Relaxed structures from a DFT study of a Si vacancy near the interface of SiO2 on 4H-SiC(1-100)

They can include metastable forms and reference structures, such as a clean host or a free molecule. Learned potentials proposed many of the starting structures, and made any amorphous part.

A periodic cell (C80H4O69Si111, charge -1, net moment 1 μB), relaxed in r2SCAN:
264
Lattice="12.3112 0 0 0 10.0772 0 -0.1149 0.7693 25.09" pbc="T T T"
Si 1.669 5.283 0.064
C 4.63 7.514 0.144
Si 7.629 5.174 0.194
C 7.779 7.072 0.204
C 1.522 7.182 0.177
H 3.034 10.034 0.186
Si 10.795 5.133 0.369
C 10.76 7.026 0.365
Si 0.008 2.687 1.15
Si 3.054 2.771 1.081
C 9.172 4.547 1.145
Si 3.062 7.748 1.108
Si 6.195 7.789 1.051
Si 6.124 2.682 1.168
Si 9.21 2.704 1.242
C 6.269 4.508 1.219
C 0.013 4.554 1.209
Si 0.005 7.725 1.158
Si 9.24 7.753 1.197
C 3.045 9.633 1.21
C 9.212 9.649 1.186
C 12.249 9.609 1.194
C 6.197 9.684 1.153
C 2.842 4.569 1.315
Si 1.499 0.191 2.041
Si 4.607 0.202 2.015
C 1.542 2.069 2.021
C 4.568 2.093 2.001
Si 7.692 0.194 2.097
Si 10.747 0.183 2.096
C 7.671 2.078 2.098
C 10.766 2.078 2.083
Si -0.007 5.196 2.938
Si 6.13 5.23 2.915
Si 9.199 5.21 2.928
C -0.005 7.1 2.94
C 3.069 7.138 2.913
C 6.165 7.128 2.859
Si 3.049 5.254 2.968
C 9.224 7.11 2.953
Si 1.53 2.71 3.801
Si 4.582 2.715 3.791
Si 7.673 2.713 3.845
Si 10.761 2.708 3.836
C 4.597 4.606 3.825
C 7.671 4.601 3.846
C 10.742 4.594 3.839
Si 1.527 7.744 3.817
Si 7.681 7.738 3.813
Si 10.77 7.731 3.83
Si 4.615 7.756 3.775
C 1.512 9.632 3.829
C 4.61 9.643 3.806
C 1.515 4.597 3.879
C 7.684 9.624 3.856
C 10.752 9.62 3.86
Si -0.016 0.186 4.722
Si 3.06 0.187 4.693
Si 6.137 0.191 4.706
Si 9.221 0.185 4.736
C -0.011 2.082 4.717
C 3.058 2.083 4.702
C 6.124 2.084 4.698
C 9.22 2.081 4.735
Si 1.511 5.226 5.63
Si 4.598 5.229 5.592
Si 7.678 5.229 5.608
Si 10.748 5.225 5.604
C 1.523 7.122 5.614
C 4.609 7.127 5.576
C 7.681 7.122 5.6
C 10.759 7.118 5.615
Si -0.023 2.709 6.485
Si 3.053 2.708 6.47
Si 6.133 2.708 6.462
Si 9.222 2.709 6.5
C 3.063 4.599 6.511
C 6.13 4.596 6.482
C 9.219 4.598 6.508
C 12.275 4.598 6.519
Si -0.02 7.744 6.503
Si 3.068 7.745 6.481
Si 6.143 7.748 6.474
Si 9.221 7.746 6.492
C -0.02 9.632 6.505
C 3.058 9.634 6.483
C 6.141 9.636 6.486
C 9.224 9.634 6.512
C 4.597 2.081 7.336
C 1.508 2.082 7.366
C 7.673 2.083 7.364
C 10.763 2.09 7.409
Si 1.517 10.265 7.375
Si 4.598 10.263 7.355
Si 7.681 10.267 7.373
Si 10.762 10.269 7.399
Si 6.13 5.227 8.243
Si 3.062 5.225 8.289
Si 9.218 5.231 8.276
Si 12.268 5.228 8.291
C -0.03 7.122 8.297
C 3.07 7.121 8.277
C 6.152 7.12 8.252
C 9.22 7.125 8.278
Si 1.496 2.701 9.132
Si 4.601 2.708 9.085
Si 7.671 2.711 9.128
C 7.663 4.599 9.113
Si 4.629 7.735 9.146
C 4.604 9.619 9.129
Si 10.76 2.717 9.193
C 1.497 4.591 9.162
C 4.616 4.597 9.182
C 10.735 4.608 9.229
Si 1.522 7.746 9.157
Si 7.683 7.751 9.156
Si 10.739 7.752 9.189
C 1.51 9.633 9.162
C 7.687 9.636 9.152
C 10.764 9.641 9.184
C 3.061 2.05 9.923
C 6.117 2.073 9.97
C 9.204 2.083 10.032
Si 3.068 10.23 10.013
Si 6.136 10.266 9.999
C -0.006 2.101 10.119
Si -0.015 10.274 10.087
Si 9.223 10.277 10.051
Si 1.49 5.239 10.925
Si 7.654 5.238 10.856
C 1.525 7.13 10.941
C 4.67 7.116 10.939
C 7.687 7.136 10.946
Si 4.653 5.223 10.99
Si 10.725 5.261 11.029
C 10.719 7.154 11.004
Si 3.042 2.703 11.618
Si 6.074 2.679 11.719
Si 9.216 2.689 11.802
C 3.039 4.591 11.757
C 9.127 4.566 11.79
Si 3.115 7.7 11.784
Si -0.022 7.768 11.816
Si 6.179 7.803 11.837
C 3.079 9.571 11.803
C 6.143 9.678 11.771
C 9.225 9.696 11.844
Si -0.009 2.758 11.933
C 6.213 4.552 11.871
C -0.038 4.654 11.938
Si 9.181 7.819 11.882
C -0.014 9.63 11.887
C 4.522 2.092 12.599
C 7.61 2.118 12.64
C 1.618 2.054 12.655
C 10.741 2.09 12.725
Si 1.571 10.228 12.691
Si 4.597 10.279 12.66
Si 7.654 10.33 12.679
Si 10.765 10.294 12.791
O 8.702 4.942 13.165
O 3.283 6.928 13.241
O -0.06 7.112 13.322
Si 7.158 4.446 13.534
Si 2.99 5.336 13.462
O 6.385 7.494 13.468
O 8.977 7.563 13.517
Si 0.083 5.512 13.619
H 10.672 2.478 13.751
O 7.313 2.833 13.897
O 2.128 2.523 13.959
Si 3.772 2.776 14.13
H 4.631 9.824 14.066
O 1.562 5.247 14.209
O 1.713 9.734 14.228
O 7.614 9.721 14.196
O 4.008 4.405 14.335
Si 7.657 8.091 14.341
O 10.815 9.821 14.362
O 11.363 5.098 14.79
O 6.654 5.117 14.88
O 4.211 2.08 15.496
O 2.784 7.761 15.735
Si 1.749 9.015 15.669
O 7.645 7.811 15.935
Si 11.177 9.412 15.892
O 0.228 8.526 15.968
O 10.981 3.105 16.439
Si 11.297 4.692 16.354
Si 6.09 5.179 16.389
O 5.066 6.436 16.426
O 9.948 8.671 16.602
O 11.496 0.627 16.787
Si 3.983 7.551 16.82
O 2.265 10.114 16.757
Si 4.172 2.853 16.92
O 5.451 3.813 16.974
O 2.912 3.856 17.057
O 0.413 4.943 17.115
O 10.082 5.463 17.07
O 4.616 9.053 17.081
Si 8.496 8.361 17.242
O 7.382 5.297 17.302
Si 11.653 2.046 17.465
O 0.889 2.44 17.716
Si 3.576 10.165 17.726
Si 1.497 3.942 17.818
O 4.149 1.593 17.944
O 7.767 9.658 17.94
Si 8.775 5.55 18.026
O 3.257 7.116 18.203
O 8.668 7.161 18.355
O 10.963 2.145 18.912
O 8.879 4.38 19.158
O 3.185 9.601 19.192
O 1.785 4.369 19.341
Si 7.999 10.223 19.484
Si 3.328 8.017 19.555
O 9.57 9.81 19.612
O 7.856 1.806 19.761
O 4.809 7.773 20.139
Si 8.521 3.264 20.321
O 11.682 8.192 20.333
O 2.062 7.605 20.431
O 6.995 9.328 20.438
Si 11.231 2.173 20.515
Si 10.65 9.391 20.742
Si 1.15 4.371 20.833
O 0.145 3.113 20.945
O 11.509 0.663 21.034
O 0.327 5.766 21.001
O 9.859 2.79 21.102
Si 0.593 7.363 21.053
Si 6.096 8.091 21.066
O 6.909 6.695 21.252
O 7.74 4.197 21.428
O 2.352 4.169 21.912
O 9.657 8.974 21.934
Si 7.775 5.661 22.175
O 9.223 6.427 22.335
O 5.489 8.43 22.508
O 0.643 7.9 22.558
O 2.939 9.091 23.035
Si 9.375 7.887 23.069
Si 2.434 4.557 23.492
Si 1.439 8.821 23.612
Si 4.467 9.072 23.564
O 7.295 5.472 23.72
O 0.751 10.313 23.659
O 4.99 10.632 23.661
O 7.669 0.91 23.853
O 10.494 0.854 23.889
O 3.057 5.983 23.931
O 8 8.243 23.901
O 0.931 4.991 23.994
O 10.657 8.116 24.034
H 10.665 5.482 24.052
Si 6.196 1.163 24.543
O 2.948 3.33 24.508
Si 11.982 1.022 24.575
Si 9.085 1.208 24.612
O -0.109 2.626 24.79
O 6.022 2.769 24.76
O 9.095 2.828 24.831

A periodic cell (C80H4O69Si111, charge -2, net moment 2 μB), relaxed in r2SCAN:
264
Lattice="12.3112 0 0 0 10.0772 0 -0.1149 0.7693 25.09" pbc="T T T"
Si 7.573 5.165 0.228
C 7.763 7.069 0.227
C 1.516 7.202 0.222
C 4.62 7.487 0.161
H 3.044 10.053 0.202
Si 1.562 5.299 0.258
Si 10.768 5.146 0.354
C 10.753 7.039 0.365
Si 3.083 2.821 1.074
C 9.18 4.556 1.143
Si 3.076 7.764 1.125
Si 6.175 7.782 1.063
Si 0.02 2.674 1.16
Si 6.119 2.744 1.168
Si 9.203 2.717 1.246
C 6.199 4.545 1.209
C 0.023 4.554 1.159
Si -0.006 7.765 1.161
Si 9.226 7.759 1.2
C 3.05 9.65 1.225
C 12.251 9.646 1.198
C 6.197 9.684 1.17
C 9.214 9.656 1.192
C 2.921 4.632 1.29
Si 1.512 0.217 2.046
Si 4.614 0.225 2.022
C 1.555 2.096 2.032
C 4.575 2.111 2.02
Si 7.689 0.208 2.099
Si 10.744 0.199 2.097
C 7.674 2.084 2.102
C 10.772 2.093 2.085
Si 0.004 5.207 2.933
Si 6.128 5.223 2.879
Si 9.194 5.214 2.923
C -0.007 7.112 2.938
C 6.165 7.133 2.877
C 3.073 7.153 2.931
Si 3.077 5.264 2.959
C 9.223 7.117 2.96
Si 1.537 2.723 3.805
Si 4.589 2.727 3.793
Si 7.676 2.726 3.84
Si 10.765 2.715 3.838
C 4.605 4.613 3.842
C 10.754 4.603 3.827
Si 7.676 7.743 3.815
Si 10.766 7.739 3.83
Si 1.532 7.756 3.817
Si 4.622 7.764 3.782
C 1.513 9.644 3.835
C 4.613 9.653 3.818
C 1.524 4.61 3.873
C 7.675 4.611 3.855
C 7.688 9.631 3.864
C 10.754 9.63 3.864
Si -0.014 0.196 4.723
Si 3.064 0.197 4.696
Si 6.141 0.2 4.708
Si 9.221 0.193 4.736
C -0.008 2.092 4.724
C 3.061 2.092 4.712
C 6.131 2.093 4.708
C 9.225 2.09 4.739
Si 1.515 5.234 5.626
Si 4.603 5.236 5.593
Si 7.681 5.234 5.604
Si 10.753 5.232 5.599
C 1.522 7.131 5.619
C 4.61 7.135 5.589
C 7.682 7.128 5.609
C 10.76 7.125 5.618
Si -0.021 2.716 6.488
Si 3.055 2.716 6.472
Si 6.137 2.715 6.463
Si 9.225 2.716 6.5
C 3.063 4.606 6.517
C 6.134 4.602 6.491
C 9.225 4.605 6.511
C 12.278 4.605 6.521
Si -0.019 7.751 6.504
Si 3.07 7.751 6.483
Si 6.144 7.754 6.478
Si 9.22 7.752 6.493
C -0.02 9.639 6.511
C 3.058 9.641 6.491
C 6.143 9.642 6.494
C 9.226 9.64 6.518
C 4.599 2.087 7.343
C 1.509 2.088 7.374
C 7.676 2.089 7.371
C 10.764 2.096 7.415
Si 1.518 10.271 7.378
Si 4.599 10.269 7.358
Si 7.681 10.272 7.375
Si 10.762 10.275 7.401
Si 6.131 5.232 8.246
Si 3.061 5.23 8.29
Si 9.22 5.235 8.276
Si 12.268 5.233 8.293
C -0.031 7.127 8.302
C 3.068 7.125 8.284
C 6.151 7.125 8.26
C 9.22 7.129 8.283
Si 1.495 2.705 9.136
Si 4.6 2.711 9.088
Si 7.671 2.715 9.131
C 7.665 4.602 9.12
Si 4.627 7.738 9.149
C 4.602 9.623 9.136
Si 10.759 2.721 9.196
C 1.496 4.595 9.169
C 4.615 4.601 9.188
C 10.735 4.612 9.236
Si 1.52 7.75 9.161
Si 7.682 7.755 9.157
Si 10.738 7.756 9.191
C 1.509 9.637 9.168
C 7.686 9.64 9.157
C 10.763 9.645 9.189
C 3.06 2.054 9.931
C 6.116 2.076 9.976
C 9.203 2.087 10.04
Si 3.066 10.233 10.018
Si 6.134 10.269 10.003
C -0.008 2.104 10.124
Si -0.017 10.277 10.09
Si 9.221 10.28 10.052
Si 1.486 5.24 10.93
Si 7.651 5.239 10.861
C 1.522 7.131 10.947
C 4.665 7.118 10.944
C 7.684 7.138 10.949
Si 4.649 5.224 10.994
Si 10.72 5.263 11.035
C 10.716 7.156 11.008
Si 3.039 2.704 11.624
Si 6.07 2.679 11.726
Si 9.212 2.69 11.809
C 3.034 4.592 11.764
C 9.122 4.568 11.801
Si 3.112 7.7 11.789
Si -0.026 7.768 11.82
Si 6.175 7.804 11.838
C 3.075 9.572 11.811
C 6.139 9.678 11.776
C 9.221 9.697 11.845
Si -0.013 2.758 11.936
C 6.208 4.552 11.877
C -0.043 4.654 11.945
Si 9.178 7.82 11.881
C -0.017 9.631 11.89
C 4.517 2.093 12.611
C 7.605 2.116 12.647
C 1.612 2.054 12.658
C 10.738 2.088 12.732
Si 1.566 10.227 12.697
Si 4.593 10.279 12.666
Si 7.651 10.327 12.683
Si 10.76 10.29 12.791
O 8.693 4.94 13.178
O 3.278 6.927 13.247
O 12.244 7.112 13.326
Si 7.147 4.444 13.543
Si 2.982 5.336 13.468
O 6.38 7.488 13.468
O 8.974 7.56 13.515
Si 0.074 5.512 13.627
H 10.672 2.473 13.759
O 7.307 2.83 13.904
O 2.116 2.523 13.963
Si 3.759 2.773 14.144
H 4.629 9.822 14.072
O 1.554 5.25 14.215
O 1.702 9.734 14.235
O 7.61 9.714 14.199
O 3.993 4.402 14.347
Si 7.653 8.082 14.341
O 10.798 9.8 14.355
O 11.352 5.102 14.797
O 6.626 5.102 14.888
O 4.179 2.074 15.512
O 2.768 7.754 15.736
Si 1.732 9.006 15.674
O 7.638 7.788 15.929
Si 11.162 9.391 15.884
O 0.212 8.502 15.957
O 10.966 3.083 16.412
Si 11.274 4.673 16.358
Si 6.053 5.165 16.398
O 5.037 6.428 16.433
O 9.936 8.655 16.602
O 11.5 0.613 16.755
Si 3.952 7.538 16.838
O 2.239 10.102 16.769
Si 4.127 2.836 16.945
O 5.401 3.806 16.985
O 2.856 3.82 17.092
O 0.379 4.924 17.13
O 10.043 5.423 17.07
O 4.587 9.038 17.102
Si 8.482 8.339 17.244
O 7.347 5.279 17.308
Si 11.603 2.024 17.463
O 0.822 2.431 17.782
Si 3.542 10.143 17.753
Si 1.448 3.929 17.873
O 7.738 9.634 17.919
O 4.119 1.57 17.96
Si 8.742 5.519 18.035
O 3.212 7.098 18.207
O 8.65 7.134 18.349
O 10.835 2.075 18.869
O 8.832 4.343 19.158
O 3.139 9.57 19.207
O 1.733 4.379 19.381
Si 7.945 10.188 19.477
Si 3.274 7.982 19.578
O 9.512 9.756 19.611
O 7.784 1.772 19.741
O 4.753 7.74 20.152
Si 8.446 3.23 20.325
O 1.989 7.579 20.425
O 11.611 8.123 20.365
O 6.936 9.286 20.404
Si 11.136 2.118 20.472
Si 10.594 9.343 20.747
O 0.013 3.102 20.841
Si 1.091 4.305 20.887
O 11.463 10.695 20.993
O 9.769 2.707 21.096
O 0.297 5.724 21.085
Si 0.544 7.321 21.096
Si 6.045 8.053 21.074
O 6.877 6.676 21.254
O 7.694 4.177 21.43
O 2.186 3.916 21.971
O 9.598 8.977 21.951
Si 7.718 5.638 22.197
O 9.178 6.421 22.324
O 5.484 8.462 22.505
O 0.603 7.937 22.57
O 4.16 5.363 23.129
Si 9.322 7.871 23.074
O 2.931 9.047 23.061
Si 2.87 4.551 23.356
Si 1.427 8.816 23.634
Si 4.466 9.047 23.592
O 0.761 10.322 23.679
O 4.976 10.617 23.698
O 7.329 5.446 23.754
O 7.665 0.914 23.868
O 10.503 0.876 23.895
O 1.538 5.447 23.867
O 7.961 8.233 23.917
H 10.693 5.5 24.031
O 10.614 8.117 24.031
O 2.93 3.323 24.547
Si 11.993 1.054 24.572
Si 6.186 1.169 24.564
Si 9.083 1.216 24.616
O -0.089 2.669 24.774
O 6.027 2.77 24.785
O 9.107 2.835 24.837

A periodic cell (C80H4O69Si111, charge -2, net moment 2 μB), relaxed in r2SCAN:
264
Lattice="12.3112 0 0 0 10.0772 0 -0.1149 0.7693 25.09" pbc="T T T"
H 3.074 0.046 0.21
Si 7.601 5.155 0.191
C 7.777 7.061 0.205
C 1.497 7.222 0.24
Si 10.765 5.154 0.358
Si 1.518 5.336 0.366
C 10.756 7.045 0.384
Si 6.107 2.631 1.131
Si 0.013 2.67 1.141
Si 3.117 2.925 1.065
C 9.171 4.54 1.117
Si 6.21 7.79 1.075
Si 3.08 7.878 1.08
Si 9.192 2.693 1.22
C 6.232 4.467 1.165
C -0.006 4.556 1.179
Si 9.229 7.752 1.212
Si 12.297 7.783 1.193
C 9.21 9.642 1.206
C 3.041 9.717 1.229
C 12.252 9.657 1.192
C 2.972 4.717 1.252
C 6.225 9.641 1.338
Si 1.51 0.253 2.048
C 1.569 2.132 1.984
C 4.563 2.118 2.014
Si 4.601 0.227 2.079
Si 10.744 0.194 2.098
C 7.669 2.067 2.087
C 10.763 2.089 2.057
Si 7.717 0.192 2.164
C 6.149 7.094 2.847
Si 6.117 5.19 2.873
Si 9.187 5.208 2.919
Si 3.07 5.294 2.933
C -0.012 7.118 2.945
C 3.083 7.191 2.882
Si -0.009 5.213 2.955
C 9.215 7.107 2.957
Si 1.541 2.744 3.789
Si 4.581 2.733 3.799
Si 7.668 2.715 3.837
Si 10.758 2.714 3.828
C 4.593 4.617 3.823
C 7.666 4.598 3.831
C 10.741 4.601 3.821
Si 7.67 7.732 3.819
Si 10.76 7.743 3.84
Si 1.536 7.776 3.808
Si 4.615 7.767 3.781
C 1.51 9.666 3.826
C 4.606 9.654 3.843
C 1.527 4.63 3.863
C 7.699 9.621 3.902
C 10.753 9.631 3.859
Si -0.019 0.204 4.728
Si 3.059 0.203 4.716
Si 6.137 0.199 4.733
C -0.008 2.102 4.698
C 3.054 2.099 4.701
C 6.125 2.092 4.699
C 9.22 2.086 4.725
Si 9.232 0.187 4.762
Si 1.515 5.245 5.622
Si 4.598 5.241 5.588
Si 7.672 5.23 5.6
Si 10.746 5.236 5.602
C 1.525 7.14 5.6
C 4.606 7.137 5.577
C 7.674 7.12 5.598
C 10.755 7.128 5.615
Si -0.022 2.72 6.479
Si 3.049 2.72 6.472
Si 6.133 2.714 6.465
Si 9.221 2.714 6.497
C 3.061 4.611 6.507
C 6.129 4.601 6.479
C 9.218 4.604 6.499
C 12.277 4.61 6.509
Si -0.014 7.761 6.503
Si 3.062 7.762 6.487
Si 6.145 7.758 6.482
Si 9.211 7.756 6.5
C -0.022 9.647 6.503
C 3.055 9.647 6.492
C 6.14 9.643 6.5
C 9.231 9.64 6.526
C 4.595 2.09 7.335
C 1.504 2.087 7.363
C 7.674 2.084 7.363
C 10.763 2.099 7.402
Si 1.515 10.26 7.384
Si 4.595 10.273 7.362
Si 7.684 10.259 7.385
Si 10.764 10.278 7.404
Si 6.129 5.235 8.242
Si 3.063 5.236 8.286
Si 9.219 5.239 8.273
Si 12.267 5.239 8.287
C -0.034 7.128 8.292
C 3.07 7.128 8.276
C 6.147 7.125 8.254
C 9.22 7.128 8.278
Si 1.493 2.705 9.13
Si 4.599 2.713 9.086
Si 7.671 2.713 9.129
C 7.663 4.603 9.109
Si 4.628 7.743 9.146
Si 1.518 7.759 9.146
Si 7.68 7.762 9.148
C 4.603 9.628 9.136
Si 10.76 2.723 9.19
C 1.496 4.597 9.157
C 4.616 4.601 9.179
C 10.736 4.614 9.225
Si 10.74 7.761 9.186
C 1.506 9.638 9.168
C 7.689 9.642 9.161
C 10.766 9.65 9.19
C 3.058 2.056 9.92
C 6.115 2.078 9.969
C 9.205 2.09 10.031
Si 3.057 10.237 10.021
Si 6.143 10.269 10.009
C -0.01 2.107 10.116
Si -0.007 10.279 10.1
Si 9.217 10.285 10.06
Si 1.489 5.244 10.919
Si 7.653 5.244 10.852
C 1.524 7.133 10.937
C 4.668 7.117 10.934
C 7.687 7.141 10.945
Si 4.652 5.226 10.984
Si 10.723 5.264 11.024
C 10.718 7.155 11
Si 3.039 2.703 11.614
Si 6.072 2.678 11.718
Si 9.213 2.689 11.801
C 3.038 4.591 11.754
C 9.126 4.568 11.789
Si 3.118 7.703 11.78
Si -0.027 7.771 11.813
Si 6.173 7.808 11.833
C 3.082 9.57 11.809
C 6.139 9.676 11.778
Si -0.012 2.755 11.926
C 6.21 4.554 11.868
C -0.04 4.653 11.936
Si 9.187 7.823 11.88
C -0.019 9.628 11.899
C 9.229 9.696 11.852
C 1.613 2.052 12.647
C 4.518 2.09 12.601
C 7.607 2.116 12.637
C 10.739 2.088 12.725
Si 1.569 10.233 12.673
Si 4.597 10.271 12.664
Si 7.653 10.333 12.667
Si 10.764 10.289 12.796
O 8.698 4.947 13.166
O 3.282 6.923 13.238
O 12.248 7.107 13.322
Si 7.153 4.448 13.524
Si 2.988 5.333 13.454
O 6.388 7.49 13.468
O 8.984 7.563 13.521
Si 0.084 5.508 13.612
H 10.673 2.48 13.749
O 7.31 2.839 13.901
O 2.118 2.527 13.96
Si 3.761 2.772 14.125
H 4.633 9.834 14.078
O 1.562 5.247 14.21
O 1.709 9.739 14.224
O 7.617 9.722 14.195
O 3.998 4.401 14.342
Si 7.659 8.094 14.331
O 10.815 9.847 14.387
O 11.373 5.093 14.8
O 6.637 5.119 14.873
O 4.188 2.07 15.497
Si 1.747 9.005 15.649
O 2.786 7.75 15.709
O 7.643 7.802 15.93
Si 11.177 9.408 15.9
O 0.227 8.518 15.967
O 11.013 3.083 16.443
Si 11.318 4.673 16.356
Si 6.091 5.153 16.384
O 5.051 6.398 16.471
O 9.947 8.663 16.613
O 11.498 0.598 16.839
Si 3.957 7.519 16.815
O 2.265 10.087 16.759
Si 4.183 2.829 16.922
O 5.477 3.772 16.971
O 2.95 3.862 17.101
O 0.432 4.926 17.125
O 10.103 5.429 17.092
O 4.605 9.011 17.104
Si 8.492 8.338 17.238
O 7.396 5.269 17.285
Si 11.695 2.032 17.47
O 0.938 2.419 17.689
Si 3.569 10.136 17.73
Si 1.518 3.929 17.827
O 4.154 1.561 17.943
Si 8.78 5.52 18.024
O 7.751 9.621 17.958
O 3.164 7.098 18.173
O 8.668 7.133 18.348
O 11.048 2.177 18.936
O 8.87 4.345 19.158
O 3.166 9.572 19.199
O 1.774 4.34 19.362
Si 3.287 7.979 19.532
Si 7.979 10.183 19.501
O 9.558 9.809 19.619
O 7.853 1.769 19.791
O 4.8 7.692 20.034
O 11.661 8.18 20.246
Si 8.542 3.227 20.327
O 2.035 7.575 20.45
Si 11.288 2.17 20.541
O 6.967 9.271 20.45
Si 10.654 9.378 20.726
Si 1.175 4.385 20.867
O 0.206 3.091 21.035
O 0.288 5.748 20.991
Si 0.535 7.352 21.027
Si 6.077 7.979 20.996
O 11.531 10.718 21.028
O 9.896 2.773 21.097
O 6.951 6.613 21.149
O 7.773 4.147 21.45
O 2.42 4.33 21.913
O 9.676 8.953 21.927
Si 7.795 5.63 22.157
O 9.233 6.416 22.327
O 5.397 8.18 22.433
O 0.44 7.921 22.522
O 2.842 8.578 22.992
Si 9.366 7.878 23.07
O 3.894 6.107 23.312
Si 2.792 4.867 23.419
Si 4.189 7.737 23.413
Si 1.34 8.715 23.61
O 7.285 5.474 23.695
O 0.777 10.272 23.663
O 7.579 0.784 23.936
O 10.474 0.866 23.907
O 1.401 5.536 23.914
O 7.975 8.198 23.881
H 10.708 5.522 24.032
O 10.622 8.145 24.056
O 4.85 9.972 24.257
O 3.13 3.619 24.45
Si 11.99 1.028 24.557
Si 9.029 1.168 24.627
Si 6.106 0.912 24.709
O -0.071 2.651 24.744
O 5.879 2.545 24.776
O 9.025 2.797 24.809
C 4.592 8.584 25.024
